DFT results

## HfTi2O (space group Cmmm, No. 65)
r2SCAN results
density: 8.31 g/cm³
energy above competing phases: -45 meV/atom
cohesive energy: 6.20 eV/atom
states at Fermi level: 0.48 per eV per atom

## ZnNiB2O5 (space group P-1, No. 2)
HSE06 results
remark: the magnetic order is undecided
net magnetic moment: 0.00 μB/atom

## Cr3Si5B (space group Cmcm, No. 63)
r2SCAN results
calculated band gap: 0.00 eV

## (H3O)SbTe3O12 (space group R3m, No. 160)
the study of doping limits (r²SCAN, against HSE06's band edges) results
p-type doping limit above the valence-band top: 1.87 eV

## Bi2S (space group P-3m1, No. 164)
r2SCAN results
net magnetic moment: 0.00 μB/atom

## PaOF3 (11-20) (space group R-3c, No. 167)
r²SCAN+rVV10 results
surface energy: 0.49 J/m2

## ScNbFe3Ni (space group R3m, No. 160)
r2SCAN results
density: 7.32 g/cm³
energy above competing phases: 68 meV/atom
cohesive energy: 4.97 eV/atom
states at Fermi level: 0.66 per eV per atom

## W3TeS5 (space group P-62m, No. 189)
r²SCAN+rVV10 results
formation energy: -0.76 eV/atom

## BeAl2SiN4 (space group Pmn2_1, No. 31)
r2SCAN results
hole self-trapping energy: 0.28 eV
depth of the self-trapped hole's level: 1.45 eV

## ReCo8 (space group I4/mmm)
r2SCAN results
formation energy: 0.14 eV/atom

## Sc6(CN2)3N4 (space group C2/m, No. 12)
r2SCAN results
formation energy: -1.34 eV/atom

## CsCa4Nb5WO20 (space group P-1, No. 2)
r2SCAN results
net magnetic moment: 0.00 μB/atom